Within RPBE on PBEsol geometries, W on Cu's site at the 1/2⟨110⟩ 60° dislocation in Cu (Fm-3m) (Burgers vector 1/2⟨110⟩, line along ⟨110⟩, glide plane (111), one defect per 7.6 Å of line) (remark: the same calculation in r2SCAN missed its lab check) is found to have a dislocation binding energy E_b (E_b > 0 means attraction) of 0.07 eV.

Within HSE06 on r2SCAN geometries, V_N at the a-type TED in hexagonal GaN (P63mc, No. 186) (Burgers vector 1/3⟨11-20⟩, line along [0001], glide plane (1-100), core structure: 5/7 ring, one defect per 10.4 Å of line) (remark: the same calculation in r2SCAN missed its lab check in Si) is found to have a segregation energy to the dislocation for charge state +1, sign chosen so that positive means attraction of 2.58 eV.

C on As's site at the As core of the perfect 60° dislocation in GaAs (F-43m) (Burgers vector 1/2⟨110⟩, line along ⟨110⟩, glide plane (111), core structure: glide set, with a 5/7 ring and a single period, one defect per 16.0 Å of line) was studied in r²SCAN (remark: this method missed its lab check in Si; includes the potential of a charged line, which depends on the cell), where its segregation energy to the dislocation for charge state -1, sign chosen so that positive means attraction equals 0.59 eV.

Within r2SCAN on RPBE geometries, substitutional Mg on the Ni site at the 1/2⟨110⟩ edge dislocation in cubic Ni (Fm-3m, No. 225) (Burgers vector 1/2⟨110⟩, line along ⟨112⟩, glide plane (111), one defect per 8.7 Å of line) (remark: this method missed its lab check) is found to have a dislocation binding energy E_b (E_b > 0 means attraction) of 0.53 eV.

Within r²SCAN, interstitial F at the 90° Shockley partial in Ge (Fd-3m) (Burgers vector 1/6⟨112⟩, line along ⟨110⟩, glide plane (111), core structure: glide set, with the double-period reconstruction, one defect per 16.1 Å of line) (remark: this method missed its lab check in Si) is found to have a segregation energy to the dislocation with E_F at VBM + 0.02 eV, sign chosen so that positive means attraction of 0.64 eV and a segregation energy to the dislocation with E_F at VBM + 0.24 eV, sign chosen so that positive means attraction of 0.64 eV.

Within dielectric-dependent r2SCAN hybrid on r2SCAN geometries, S on C's site at the C core of the basal 90° Shockley partial in SiC (P63mc) (4H polytype, Burgers vector 1/3⟨1-100⟩, line along ⟨11-20⟩, glide plane (0001), core structure: glide set, with the double-period reconstruction, one defect per 12.3 Å of line) (remark: the same calculation in r2SCAN missed its lab check in Si; the clean core has a lower form, which was corrected for) is found to have a defect–dislocation binding energy at midgap E_F, q = +1 at the core and q = +2 in the bulk, positive for attraction of 1.60 eV.

Within r²SCAN, Au substituting for Si at the 90° Shockley partial in cubic Si (Fd-3m, No. 227) (Burgers vector 1/6⟨112⟩, line along ⟨110⟩, glide plane (111), core structure: glide set, with the double-period reconstruction, one defect per 15.4 Å of line) (remark: this method missed its lab check) is found to have a segregation energy to the dislocation for charge state +1, sign chosen so that positive means attraction of 1.01 eV, a segregation energy to the dislocation for charge state 0, sign chosen so that positive means attraction of 1.10 eV and a segregation energy to the dislocation for charge state -1, sign chosen so that positive means attraction of 1.46 eV.

Within PBEsol, Mo interstitial at the 1/2⟨111⟩ edge dislocation in cubic Mo (Im-3m, No. 229) (Burgers vector 1/2⟨111⟩, line along ⟨112⟩, glide plane (110), one defect per 7.7 Å of line) (remark: the same calculation in r2SCAN missed its lab check in other metals; may not be converged with the cell's size) is found to have a dislocation binding energy E_b (E_b > 0 means attraction) of 6.52 eV.

Substitutional Au on the Rh site at the 1/2⟨110⟩ edge dislocation in cubic Rh (Fm-3m, No. 225) (Burgers vector 1/2⟨110⟩, line along ⟨112⟩, glide plane (111), one defect per 9.3 Å of line) was studied in r2SCAN on PBEsol geometries (remark: this method missed its lab check in other metals), where its dislocation binding energy E_b (E_b > 0 means attraction) equals 0.48 eV.

O substituting for C at the 90° Shockley partial in cubic C (Fd-3m, No. 227) (Burgers vector 1/6⟨112⟩, line along ⟨110⟩, glide plane (111), core structure: glide set, with the double-period reconstruction, one defect per 10.1 Å of line) was studied in r²SCAN (remark: this method missed its lab check in Si), where its segregation energy to the dislocation with E_F at VBM + 0.01 eV, sign chosen so that positive means attraction equals 2.37 eV and its segregation energy to the dislocation with E_F at VBM + 3.88 eV, sign chosen so that positive means attraction equals 4.17 eV.

Within r2SCAN on PBEsol geometries, 1/2⟨111⟩ screw dislocation with an B interstitial in cubic W (Im-3m, No. 229) (Burgers vector 1/2⟨111⟩, line along ⟨111⟩, one defect per 8.2 Å of line) (remark: this method missed its lab check) is found to have a dislocation binding energy E_b (E_b > 0 means attraction) of 2.12 eV.

Sc_Ti at the prismatic ⟨a⟩ edge dislocation in hexagonal Ti (P63/mmc, No. 194) (Burgers vector 1/3⟨11-20⟩, line along [0001], glide plane (1-100), one defect per 9.2 Å of line) was studied in PBEsol (remark: the same calculation in r2SCAN missed its lab check in other metals), where its dislocation binding energy E_b (E_b > 0 means attraction) equals 0.35 eV.